Calculated properties

| formula | space group | case | method | remark | result |
|---|---|---|---|---|---|
| LaOBiS2 | P4/nmm | +0.75% [110] uniaxial strain | PBE+D3(BJ) | doubtful | hole mass (harmonic mean over directions) 1.669 m_e |
| SnS2 | - | sheet | PBEsol | - | hole mass (harmonic mean over directions) 0.446 m_e |
| GeTi2O6 | C222 | - | optB88-vdW | doubtful | hole mass (harmonic mean over directions) 2.342 m_e |
| SiSe2 | Ibam | -2.4% [001] uniaxial strain | PBE+D3(BJ) | - | hole mass (harmonic mean over directions) 1.202 m_e; energy relative to the unstrained cell 4.546 meV/atom; uniaxial stress, positive in tension -2.054 GPa |
| sodium lithium aluminum hydride (Na2LiAlH6) | Fm-3m | +2% [110] uniaxial strain | r2SCAN | doubtful | hole mass (harmonic mean over directions) 0.644 m_e |
| gallium aluminum arsenide (GaAl2As3) | Imm2 | +2% (001) biaxial strain | rev-vdW-DF2 | - | hole mass (harmonic mean over directions) 0.166 m_e |
| rubidium lanthanum palladium oxide (RbLaPdO3) | Imm2 | - | PBEsol | doubtful | hole mass (harmonic mean over directions) 1.881 m_e |
| indium gallium aluminum phosphide (In2GaAlP4) | P-4m2 | +1% equibiaxial strain in (001), other strain components zero | r2SCAN | - | hole mass (harmonic mean over directions) 0.237 m_e; energy relative to the unstrained cell 2.339 meV/atom; mean in-plane stress, positive in tension 1.666 GPa |